Computed values

Calculations on the reaction Hf(MeCp)2(CH3)* → Hf(MeCp)2* + CH3* on Hf/N-terminated HfN(100) with rev-vdW-DF2 yield a Hf-C distance in the transition state (breaking bond) of 3.99 Å, a magnitude of the transition state's imaginary frequency (rigid slab) of 100 cm-1, a net Bader charge on the adsorbate in the transition state of -0.84 e and a zero-point correction to the forward barrier of -0.08 eV.
With transition-state theory with Eckart tunneling on PW6B95-D3(BJ)//ωB97X-D3(BJ), we obtain for the vapor-phase ligand metathesis of SiH₂I₂ with TiCl₄ giving SiHClI₂ and TiHCl₃ (remark: not checked against measurements; part of the path wasn't followed, so the barrier may be higher) a log10 of the rate constant in cm³ molecule⁻¹ s⁻¹ (100 °C, high-pressure limit) of -28.7, a log10 of the rate constant in cm³ molecule⁻¹ s⁻¹ (200 °C, high-pressure limit) of -25.8, a log10 of the rate constant in cm³ molecule⁻¹ s⁻¹ (300 °C, high-pressure limit) of -23.9 and a log10 of the rate constant in cm³ molecule⁻¹ s⁻¹ (400 °C, high-pressure limit) of -22.6.
With hybrid DFT (HSE06), we obtain for a complex of Ca incorporated on the Hf sublattice and the H interstitial in m-HfO₂ (net spin moment: 1 μB for charge 0, 0 μB for charge -1) (remark: one charge is never the lowest (negative U); such energies were too low in their lab check) a vertical emission energy if radiative (electron capture at charge 0) of 3.48 eV.
With PBEsol ΔSCF on r2SCAN+rVV10 geometries, we obtain for a Zr atom (bonded to 4 N, and to 3 N of the surface) of intact adsorbed Zr(NEtMe)4 on bare (0001) β-Si₃N₄ (surface coverage 0.67 nm⁻²) (remark: its lab check passed, but had no case like this; the surface is metastable, as it has a lower form; partly dissociated, with a bond stretched by over 18%; its calibration, in a metal, may not carry over; less sure for a transition metal in a compound) a core-level Zr 3d5/2 binding energy (from the vacuum level of the adsorbate-free surface, calibrated to one measured line) of 186.74 eV.
Calculations on Cu on Zn's site next to Li on Zn's site in wurtzite ZnO in P63mc (charge 0, spin 1, about Cs symmetry, nucleus: Cu with 4 O at 1.85 to 1.92 Å, part of the defect and with the most spin) with DD-PBE0 on HSE06 geometries yield a net spin on the atom (in its Voronoi cell) of 0.990 electrons.
Calculations on the gas-phase dissociative ionization e⁻ + CrCp(CO)(NO) → CrCp(CO) + NO⁺ + 2 e⁻ with r2SCAN-D4//ωB97X-D3(BJ) (remark: not checked against measurements) yield a thermochemical threshold energy at 0 K of 12.04 eV.
With DFT (r2SCAN), we obtain for an O atom (bonded to 1 In and 3 Zn; 3.63 Å from the defect) at interstitial H (charge +1; as a hydroxyl; nearest metals Zn at 2.4 Å, Zn at 2.5 Å, In at 2.6 Å, In at 2.9 Å and Zn at 2.9 Å) in amorphous In-Zn oxide (In:Zn = 1:3) (remark: not checked against measurements; a learned potential made the glass; includes a lasting rearrangement of the glass; without the cell's charged background, about 0.2 eV higher per unit of positive charge; with the core hole its sign may differ) an initial-state O 1s binding-energy shift (relative to its element's mean in the defect-free film) of 0.16 eV and an initial-state O 1s binding-energy shift (relative to the same atom without the defect) of 0.20 eV.
With LAK on r2SCAN geometries, we obtain for an In atom (bonded to 6 O; 2.95 Å from the defect) at interstitial H (charge +1; as a hydroxyl; nearest metals Ga at 2.3 Å, Ga at 2.5 Å, Ga at 2.7 Å, In at 2.9 Å and In at 3.1 Å) in amorphous indium gallium oxide with an atomic In:Ga ratio of 1:5 (remark: such values missed their lab check, which had only other elements; a learned potential made the glass) a quadrupole coupling C_Q of ¹¹⁵In of -135 MHz.
With r2SCAN+rVV10//rev-vdW-DF2, we obtain for H₂O* → OH* + H* on Ru(0001) already carrying 5.9 × 10¹⁴ C₂H₅/cm² (slab area 1.02 × 10⁻¹⁴ cm² per cell) (remark: the same calculation in rev-vdW-DF2 missed its lab check on clean surfaces' barriers; it binds differently on the clean surface) an energy of the transition state less that on the clean surface, both relative to the gas of 0.22 eV.
With rev-vdW-DF2, we obtain for an ordered monolayer of the carboxylic acid C11H5F17O2 (R-COOH → RCOO* + ½ H2, R = 1H,1H,2H,2H-perfluorodecyl) on clean niobium (110) surface (2-molecule cell, 3.72 molecules/nm²) (remark: a carboxylate has bent over, and binds through its carbon too) a number of gauche bonds in the tails of 0 per cell, a mean number of bonds to the surface of 8 per molecule, a mean bond length from the molecule's O to the surface's Nb of 2.22 Å and a mean bond length from the molecule's C to the surface's Nb of 2.50 Å.
With DFT (r2SCAN), we obtain for O interstitial in an amorphous In-Zn mixed oxide (In:Zn = 1:2 by moles of metal) (at a site where it rests at charge 0 as a peroxide ion, with O bonded to Zn at 1.97 Å, Zn at 2.08 Å, and O bonded to In at 2.13 Å, In at 2.23 Å, Zn at 2.42 Å, Fermi level at the conduction band minimum, against ½O2) (remark: a learned potential made the glass; not checked against measurements, and a related check on crystals missed; one site in one model; includes a lasting rearrangement of the glass) a formation energy (charge -2) of 0.14 eV.
Calculations on an ordered monolayer of the aminosilane C12H29NSi (O-H* + R-SiMe2(NMe2) → O-SiMe2R* + HNMe2, R = octyl) on Si(111), with one OH on each top Si atom (2-molecule cell, 3.13 molecules/nm²) with BEEF-vdW on rev-vdW-DF2 geometries (remark: this kind of calculation missed its lab check; such changes were mostly too negative; includes a rearrangement of the surface) yield a change in work function on coating (the step in the vacuum level, with no band bending) of -0.36 eV.
Calculations on interstitial H next to interstitial O in beta-Ga2O3 in C2/m (net spin 1 μB at charge 0 and 0 μB at charge -1, in a metastable form at charge -1) with DD-r2SCAN (remark: one charge is never the lowest (negative U)) yield a transition level above valence band (0/-1) of 3.21 eV and a transition level below conduction band (0/-1) of 2.33 eV.
With RPBE on rescaled r2SCAN geometries, we obtain for diffusion of interstitial O in trigonal Ta₂C in #164 (remark: not checked against measurements) a migration barrier for diffusion within the (001) plane (without zero-point energy) of 1.57 eV and a migration barrier for diffusion within the (001) plane (with zero-point energy from r2SCAN) of 1.53 eV.
With rev-vdW-DF2, we obtain for inward diffusion of F at the Pd(111) surface (the most weakly bound atom of an adsorbed layer of 5.0 F atoms/nm² (3 per cell), with the others left on the surface, from its most stable site on the surface to that 2.15 to 4.3 Å deep) (remark: not checked against measurements; the saddle leads to a state with a displaced host atom) an overall barrier (without zero-point energy) of 3.24 eV, a zero-point correction to the barrier of -0.01 eV and a rate prefactor (300 °C) of 2.4e+12 s⁻¹.
With rev-vdW-DF2, we obtain for N₂H₄* → NH₂NH* + H* on Mo(110) already carrying 4.5 × 10¹⁴ N(CH₃)₂/cm² (slab area 1.12 × 10⁻¹⁴ cm² per cell) (remark: not checked against measurements; the layer rearranges into a higher form than its reference, and a lower one may exist) a reaction energy (each species adsorbed separately) of -1.31 eV.
Calculations on F on O's site in amorphous Ga-Zn oxide (Ga:Zn = 1:5) (at an O site originally bonded to Zn at 1.93 Å, Zn at 1.95 Å, Zn at 1.95 Å, Zn at 2.02 Å) with DD-PBE0 (remark: a learned potential made the glass; not checked against measurements; one site in one model) yield a Fermi level, counted upwards from the conduction band minimum, at which the ion takes two electrons and parts into a neutral O vacancy and a distant ion (charge +1) of -0.50 eV.
With DFT (r2SCAN), we obtain for interstitial hydrogen at the commensurate interface between C54-phase TiSi₂(001) and nitrogen-terminated TiN(111) (1 solute atom/1.38 nm², supercell matching 7:19 surface cells, rotation θ = 4.2°, ε(TiN) = -3.1%, -3.6%, with a < b < c) (remark: this method missed its lab check; an idealized interface, with no sites tried inside the TiN; the fracture surfaces are metastable; the host has moments that may be an artifact; the conductor would break within itself first) a Rice-Wang change in the work of separation per solute atom (negative if embrittling) (solute on the TiN fracture surface) of -1.67 eV and a change in the work of separation per area (solute on the TiN fracture surface) of -0.19 J/m².
Calculations on an O atom (neighbours Ga at 1.85 Å (which has 4 O), Zn at 1.95 Å (4 O), In at 2.01 Å (5 O)) in reduced-density amorphous InGaZnO₄ (ρ = 5.24 g cm⁻³) (defect-free quenched configuration #6, spectral broadening 1 eV, measured ZnO peak used as the energy calibration standard) with r2SCAN with half a core hole (remark: such values missed their lab check; a learned potential made the glass) yield an onset of the O K-edge absorption (where the cross-section reaches 0.25 Mb) of 531.77 eV, a centroid of the O K-edge absorption (over 528 to 548 eV) of 538.94 eV, a peak energy of the O K-edge absorption (1st of 3 peaks) of 534.9 eV, a peak energy of the O K-edge absorption (2nd of 3 peaks) of 537.2 eV and a peak energy of the O K-edge absorption (3rd of 3 peaks) of 542.9 eV.
Calculations on an ordered monolayer of the phosphonic acid C11H25O4P (R-PO(OH)2 → RPO3H* + H*, R = 11-hydroxyundecyl, H* on a surface anion) on bare rutile SnO2(110) (3.11 molecules per nm², 2 per cell) with rev-vdW-DF2 (remark: this kind of calculation missed its lab check; sensitive to the slab's thickness; a proton has passed between the heads, so the equation gives their average form) yield a monolayer thickness (from the uncoated surface's top atom to the molecules', not counting H) of 10.1 Å.
Calculations on the band of the symmetric C-H stretch of CH3 bonded to Al (3 modes per cell) at the reacting site after the step O-SiMe3* + [AlMe2(OiPr)]2 → O-Al2Me3(OiPr)2* + SiMe4 (earlier: SiMe3(NMe2) binds at O-H and loses NMe2 as HNMe2) on α-cristobalite SiO₂(101) slab bearing 4.9 single silanols (≡Si-OH) per square nanometer of surface (computational cell 1.6 nm² in area) with r2SCAN+rVV10 (remark: the product may have lower forms) yield a mean length of the stretching bonds of 1.097 Å and a Cartesian force constant between the bond's two atoms (along the bond) of 29.4 eV/Å².
With DFT (r2SCAN), we obtain for an In atom (bonded to 5 O; 3.88 Å from the defect) at an O vacancy holding one H (charge -1; as H on metal; the missing O was bonded to 3 In and 1 Zn; nearest metals In at 1.9 Å, Zn at 2.2 Å, In at 2.3 Å, In at 2.5 Å and Ga at 3.2 Å) in In-Ga-Zn oxide (amorphous, 4:1:1 metal atomic ratio) (remark: not checked against measurements; a learned potential made the glass; it may ionize in a larger cell; metals trap two of the electrons, and in HSE06 such forms are almost never as stable as charge +1; without the cell's charged background, about 0.2 eV higher per unit of positive charge; with the core hole its sign may differ) an initial-state In 1s binding-energy shift (relative to its element's mean in the defect-free film) of -0.14 eV and an initial-state In 1s binding-energy shift (relative to the same atom without the defect) of -0.21 eV.
Calculations on the reaction Hf-O + CH3OH → Hf-OCH3 + H-O of one molecule with one Hf-O bond in glassy HfSiO₄ (for one 2.02 Å Hf–O linkage taken as typical, its attacked Hf starting with 6 bonds to O and its outgoing O with 3 to Hf at 113° and 147° to the linkage, once the molecule has reacted) with r2SCAN+rVV10 (remark: a learned potential made the glass; other bonds change too; the attacked bond doesn't fully break) yield a distance from the attacked Hf to the leaving O of 2.42 Å, a distance from the attacked Hf to the molecule's O of 1.95 Å, a distance from the molecule's O to the transferred H of 2.39 Å and a distance from the leaving O to the transferred H of 0.99 Å.
Calculations on the vapor-phase ligand metathesis of Pt(CH₂CHCH₂)₂ with AlH₃ giving PtH(CH₂CHCH₂) and AlH₂(CH₂CHCH₂) with ωB97X-D3(BJ) yield a transition-state entropy at 298 K and 1 bar (relative to the separated reactants, singlet path, step 1 of 2) of -158.2 J/(mol K) and a zero-point contribution to the transition-state enthalpy (relative to the separated reactants, singlet path, step 1 of 2) of 9.6 kJ/mol.